Calculated properties

compound	space group	method	result
Rb2NaSrCl5	Cmc21	r²SCAN+rVV10	electron band mass 0.45 m₀
SnRhSm	P-62m	r2SCAN	DOS(EF) 0.80 per eV per atom
Sc5NS4	I4/mmm	r2SCAN	product of resistivity and electron mean free path along the least favourable axis 33.9 ×10⁻¹⁶ Ω m²
TiTe5	Cm	r²SCAN+rVV10	K0 24 GPa